According to transition-state theory on r²SCAN+rVV10, the reaction F* + HfCl4 → Cl* + HfFCl3 on amorphous Si3N4 with 4.3 F and 4.3 NH per nm² (1.16 nm² cell, gas at 10 Pa) (remark: this method missed its lab check on sticking probabilities; its edge-sharing tetrahedra may be unusually reactive; one patch of a glass that a learned potential made; the slab has a lower form) has a log10 of the frequency factor for reaction of the adsorbed molecule in s⁻¹ at 250 °C of 12.0 and a log k (base 10, k in s⁻¹) for the surface reaction from the adsorbed state at 250 °C of 1.3. According to transition-state theory on r²SCAN+rVV10, the reaction [C2H5O]* + HfI4 → I* + [C2H5O]HfI3 at a full inhibitor layer of ethanol (bound by EtOH → C2H5O* + ½ H2; 6.7 per nm²), less one molecule per cell, on clean W(110) surface (1.48 nm² surface unit cell, gas-phase pressure of 10 Pa) (remark: not checked against measurements; a lower path may exist; from a constrained structure, not a true saddle; the reference layer relaxed to a lower form; the top may be a constrained point on the way into the layer; with estimated vibrations) has a log10 of the frequency factor for reaction of the adsorbed molecule in s⁻¹ at 250 °C of 12.9 and a log k (base 10, k in s⁻¹) for the surface reaction from the adsorbed state at 250 °C of -3.0. According to transition-state theory on r²SCAN+rVV10, the reaction Hf(NMe2)4 → Hf(NMe2)3* + NMe2* (Hf(NMe2)4 = tetrakis(dimethylamido)hafnium) at a full inhibitor layer of aniline (bound by aniline → C6H6N* + ½ H2; 4.3 per nm²), less one molecule per cell, on clean NiAl(110) (0.92 nm² surface unit cell, gas-phase pressure of 10 Pa) (remark: not checked against measurements; a structure isn't fully relaxed; a surface atom is drawn up, over an unknown barrier; crowded by its periodic images; from a constrained structure, not a true saddle; with estimated vibrations) has a log10 of the frequency factor for reaction of the adsorbed molecule in s⁻¹ at 250 °C of 8.5 and a log k (base 10, k in s⁻¹) for the surface reaction from the adsorbed state at 250 °C of -17.6. At the transition-state theory on r²SCAN+rVV10 level, the reaction Ru(tmm)(CO)3 → Ru(tmm)(CO)2* + CO* (Ru(tmm)(CO)3 = tricarbonyl(trimethylenemethane)ruthenium) at a full inhibitor layer of CF3COOH (bound by CF3COOH → C2O2F3* + ½ H2; 6.3 per nm²) on clean Ru(0001) surface (1.57 nm² surface unit cell, gas-phase pressure of 10 Pa) (remark: not checked against measurements; a structure isn't fully relaxed; a surface atom is drawn up, over an unknown barrier; from a constrained structure, not a true saddle; its electronic state is in doubt; other bonds change too; the inhibitors move aside, over an unknown barrier; the top may be a constrained point on the way into the layer; with estimated vibrations) shows a log10 of the frequency factor for reaction of the adsorbed molecule in s⁻¹ at 250 °C of 12.5 and a log k (base 10, k in s⁻¹) for the surface reaction from the adsorbed state at 250 °C of -45.1. At the transition-state theory on r²SCAN+rVV10 level, the reaction Hf(NEtMe)4 → Hf(NEtMe)3* + NEtMe* (Hf(NEtMe)4 = tetrakis(ethylmethylamido)hafnium) at a full inhibitor layer of butylphosphonic acid (bound by BuPO3H2 → PC4H10O3* + ½ H2; 5.4 per nm²), less one molecule per cell, on bare Cu(111) (1.48 nm² cell, gas at 10 Pa) (remark: not checked against measurements; a surface atom is drawn up, over an unknown barrier; from a constrained structure, not a true saddle; the inhibitors move aside, over an unknown barrier; the reference layer relaxed to a lower form; with estimated vibrations) shows a log10 of the frequency factor for reaction of the adsorbed molecule in s⁻¹ at 250 °C of 10.9 and a log k (base 10, k in s⁻¹) for the surface reaction from the adsorbed state at 250 °C of -27.7. According to transition-state theory on r²SCAN+rVV10, the reaction [CH3O]* + HfCl4 → Cl* + [CH3O]HfCl3 at a full inhibitor layer of trimethoxy(propyl)silane (bound by Si(nPr)(OMe)3 → SiC5H13O2* + CH3O*; 1.7 per nm²) on clean TiN(100) (1.78 nm² surface unit cell, gas-phase pressure of 10 Pa) (remark: not checked against measurements; from a constrained structure, not a true saddle; its electronic state is in doubt; the top may be a constrained point on the way into the layer; with estimated vibrations) has a log10 of the frequency factor for reaction of the adsorbed molecule in s⁻¹ at 250 °C of 11.6 and a log k (base 10, k in s⁻¹) for the surface reaction from the adsorbed state at 250 °C of 10.7. According to transition-state theory on r²SCAN+rVV10, the reaction HfCl4 → HfCl3* + Cl* at a full inhibitor layer of acetylacetone (enol) (bound by Hacac + OH* → C5H7O2* + H2O; 2.8 per nm²) on Cu$_{2}$O(100) with bridging OH at an areal density of 5.6/nm², standing in for copper's native oxide (1.43 nm² surface unit cell, gas-phase pressure of 10 Pa) (remark: not checked against measurements; from a constrained structure, not a true saddle; the top may be a constrained point on the way into the layer; with estimated vibrations) has a log10 of the frequency factor for reaction of the adsorbed molecule in s⁻¹ at 250 °C of 12.3 and a log k (base 10, k in s⁻¹) for the surface reaction from the adsorbed state at 250 °C of 9.8. According to transition-state theory on r²SCAN+rVV10, the reaction O-H* + Mo(cht)(CO)3 → O-Mo(CO)3(cht·H)* (Mo(cht)(CO)3 = tricarbonyl(cycloheptatriene)molybdenum) at a full inhibitor layer of acetic acid (bound by AcOH + OH* → C2H3O2* + H2O; 3.4 per nm²) on amorphous SiO2 with 4.1 OH per nm² (1.45 nm² cell, gas at 10 Pa) (remark: not checked against measurements; one patch of a glass that a learned potential made; the slab has a lower form; with estimated vibrations) has a log10 of the frequency factor for reaction of the adsorbed molecule in s⁻¹ at 250 °C of 12.6 and a log k (base 10, k in s⁻¹) for the surface reaction from the adsorbed state at 250 °C of -5.4. According to transition-state theory on r²SCAN+rVV10, the reaction PhCOOH → C7H5O2* + H* (by O-H scission; PhCOOH = benzoic acid) on a-Al$_{2}$O$_{3}$ with a surface OH coverage of 7.2 per nm² (1.11 nm² surface unit cell, gas-phase pressure of 10 Pa) (remark: this method missed its lab check on sticking probabilities; includes a surface proton's move; one patch of a glass that a learned potential made; other bonds change too; the slab has a lower form) has a log10 of the frequency factor for reaction of the adsorbed molecule in s⁻¹ at 250 °C of 13.6 and a log k (base 10, k in s⁻¹) for the surface reaction from the adsorbed state at 250 °C of 11.0. At the transition-state theory on r²SCAN+rVV10 level, the reaction N-H* + Ge2H6 → N-GeH2(GeH3)* + H2 on amorphous Si$_{2}$N$_{2}$O with surface coverages of 1.7 nm⁻² for NH$_{2}$, 3.4 nm⁻² for OH and 3.4 nm⁻² for NH (1.18 nm² surface unit cell, gas-phase pressure of 10 Pa) (remark: this method missed its lab check on sticking probabilities; its edge-sharing tetrahedra may be unusually reactive; one patch of a glass that a learned potential made; the slab has a lower form; with estimated vibrations) shows a log10 of the frequency factor for reaction of the adsorbed molecule in s⁻¹ at 250 °C of 11.1 and a log k (base 10, k in s⁻¹) for the surface reaction from the adsorbed state at 250 °C of -5.9. At the transition-state theory on r²SCAN+rVV10 level, the reaction N-H* + HfCp2Cl2 → N-Hf(C5H5)Cl2* + CpH (with that N pulled off the surface, so that the unit has no bond to the surface; HfCp2Cl2 = dichlorobis(cyclopentadienyl)hafnium) on (3 NH$_{2}$ + 1 NH$_{3}$) per 4 top Al atoms on AlN(0001) (1.00 nm² surface unit cell, gas-phase pressure of 10 Pa) (remark: this method missed its lab check on sticking probabilities; a higher saddle may lie on the way; a lower path may exist; the polar slab has an unscreened field; with estimated vibrations) shows a log10 of the frequency factor for reaction of the adsorbed molecule in s⁻¹ at 250 °C of 12.4 and a log k (base 10, k in s⁻¹) for the surface reaction from the adsorbed state at 250 °C of -16.0. At the transition-state theory on r²SCAN+rVV10 level, the reaction Ta(NMe2)5 → TaC8H24N4* + C2H6N* (Ta(NMe2)5 = pentakis(dimethylamido)tantalum) on clean Mo(110) surface (1.12 nm² surface unit cell, gas-phase pressure of 10 Pa) (remark: this method missed its lab check on sticking probabilities; the adsorbed molecule has a nearly broken bond; the saddle may be that of another motion; with estimated vibrations) shows a log10 of the frequency factor for reaction of the adsorbed molecule in s⁻¹ at 250 °C of 13.3 and a log k (base 10, k in s⁻¹) for the surface reaction from the adsorbed state at 250 °C of 1.7. At the transition-state theory on r²SCAN+rVV10 level, the reaction O-H* + MoO2Cl2 → O-MoOCl2(OH)* at a full inhibitor layer of acetic acid (bound by AcOH + OH* → C2H3O2* + H2O; 3.9 per nm²), less one molecule per cell, on amorphous Ta2O5 with 4.7 OH per nm² (1.27 nm² cell, gas at 10 Pa) (remark: not checked against measurements; from a constrained structure, not a true saddle; one patch of a glass that a learned potential made; the slab has a lower form; with estimated vibrations) shows a log10 of the frequency factor for reaction of the adsorbed molecule in s⁻¹ at 400 °C of 13.2 and a log k (base 10, k in s⁻¹) for the surface reaction from the adsorbed state at 400 °C of 1.5. At the transition-state theory on r²SCAN+rVV10 level, the reaction O-H* + Hf(MeCp)2Me(OMe) → O-Hf(MeCp)2(OMe)* + CH4 (Hf(MeCp)2Me(OMe) = methoxo(methyl)bis(methylcyclopentadienyl)hafnium) at a full inhibitor layer of trimethoxy(propyl)silane (bound by Si(nPr)(OMe)3 + H* → SiC5H13O2* + CH4O; 2.5 per nm²), less one molecule per cell, on amorphous HfO2 with 6.7 OH per nm² (1.19 nm² cell, gas at 10 Pa) (remark: not checked against measurements; a spectator ligand has slipped on or left its metal; one patch of a glass that a learned potential made; with estimated vibrations) shows a log10 of the frequency factor for reaction of the adsorbed molecule in s⁻¹ at 250 °C of 10.1 and a log k (base 10, k in s⁻¹) for the surface reaction from the adsorbed state at 250 °C of -8.7. According to transition-state theory on r²SCAN+rVV10, the reaction BuSH → SBu* + H* (by S-H scission, opening one of the surface's Si-Si bonds; BuSH = butanethiol) on Si(100)-(2×1), with one NH2 and one H on each dimer, and every NH2 on the same side of the row (1.18 nm² cell, gas at 10 Pa) (remark: this method missed its lab check on sticking probabilities; with estimated vibrations) has a log10 of the frequency factor for reaction of the adsorbed molecule in s⁻¹ at 250 °C of 10.2 and a log k (base 10, k in s⁻¹) for the surface reaction from the adsorbed state at 250 °C of -5.5. At the transition-state theory on r²SCAN+rVV10 level, the reaction Hf(NEtMe)4 → Hf(NEtMe)3* + NEtMe* (with further changes of bonds; Hf(NEtMe)4 = tetrakis(ethylmethylamido)hafnium) on clean (001) surface of C54-TiSi$_{2}$ (1.57 nm² surface unit cell, gas-phase pressure of 10 Pa) (remark: this method missed its lab check on sticking probabilities; includes a rearrangement of the surface; other bonds change too; the saddle may be that of another motion; the slab has a lower form) shows a log10 of the frequency factor for reaction of the adsorbed molecule in s⁻¹ at 250 °C of 13.6 and a log k (base 10, k in s⁻¹) for the surface reaction from the adsorbed state at 250 °C of 8.8. At the transition-state theory on r²SCAN+rVV10 level, the reaction O-H* + HfCl4 → O-HfCl3* + HCl at a full inhibitor layer of (dimethylamino)trimethylsilane (bound by SiMe3(NMe2) + H* → SiC3H9* + C2H7N; 3.4 per nm²), less one molecule per cell, on a-InGaZnO$_{4}$ with a surface OH coverage of 6.9 per nm² (1.16 nm² surface unit cell, gas-phase pressure of 10 Pa) (remark: not checked against measurements; from a constrained structure, not a true saddle; one patch of a glass that a learned potential made; the rate leaves out the wait in a deeper state, so may be far too fast; the slab has a lower form; the top may be a constrained point on the way into the layer; with estimated vibrations) shows a log10 of the frequency factor for reaction of the adsorbed molecule in s⁻¹ at 250 °C of 12.1 and a log k (base 10, k in s⁻¹) for the surface reaction from the adsorbed state at 250 °C of 9.2.